Calculated properties

formula  space group  experiment  theory  remark  magnetic moment [μB per atom]
Rb2Na4(O2)3  P-6m2, no. 187  -  HSE06  -  0.00
CdS2O7  P2_12_12_1, no. 19  -  r2SCAN  -  0.00
LiAgF5  P4/n, no. 85  -  r2SCAN  -  0.00
SrCuF5  C2/c, no. 15  -  r2SCAN  -  0.00
Ti2WO6  P4_2/mnm, no. 136  -  r2SCAN  -  0.00
Li4Fe5MoO10  P-1  -  r2SCAN+U  the magnetic order is undecided  0.00
CsRbTeS2  Pmn2_1, no. 31  -  r2SCAN+rVV10  -  0.00
YMnPO  R-3m, no. 166  -  r2SCAN  -  0.00
Rb2BeF4  Fd-3m  -  PBE  -  0.00
NiRhAl4  Pmn21  -  r2SCAN  -  0.00
MgMnO2(OH)2  Pm, no. 6  -  r2SCAN  -  0.00
CuBS  R3m  -  PBE  -  0.00
Ac2CdTe4  Fd-3m, no. 227  -  PBE  -  0.00
Tl2HgI4  P21  -  r2SCAN+rVV10  -  0.00
CoFeCrO4  Imma, no. 74  CoFeCrO4 (spinel, Fd-3m): saturation moment per atom 0.143 μB (4 K)  r2SCAN+U  -  0.29
Ba3NiO5  I4/mcm, no. 140  -  r2SCAN+rVV10  the magnetic order is undecided  0.44
CsCu(OH)3  Cmcm, no. 63  -  r2SCAN  -  0.00
Ca9Ag4Si5  P4/mmm, no. 123  -  r2SCAN  -  0.00
CsAlSiO4  C2/m, no. 12  -  r2SCAN+rVV10  -  0.00
BaSrTiO4  P-1, no. 2  -  r2SCAN  -  0.00
CuBr3  P3121  -  rev-vdW-DF2  -  0.00
GaGeAsSe  P-3m1, no. 164  -  r2SCAN+rVV10  -  0.00
KV(SO4)2  R-3, no. 148  -  r2SCAN+U  the magnetic order is undecided  0.17
Gd3CuO6  P-1, no. 2  -  r2SCAN  the magnetic order is undecided  0.00
Hf3Ga2  P4/mbm  -  PBE  -  0.00
LiBa2AlSi2  P-4m2, no. 115  -  PBE  -  0.00
Zr(TeO3)2  P2_1/c, no. 14  -  PBE  -  0.00
InSe  I4/mmm  -  r2SCAN  -  0.00
TlPb2SbO4  Pmm2  -  r2SCAN+rVV10  -  0.00
SrAu4Ga4  I422, no. 97  -  r2SCAN  -  0.00
La(OH)3  P1, no. 1  -  r2SCAN+D4  -  0.00
Ca2CoMnO6  P2_1/c, no. 14  -  r2SCAN+U  -  0.40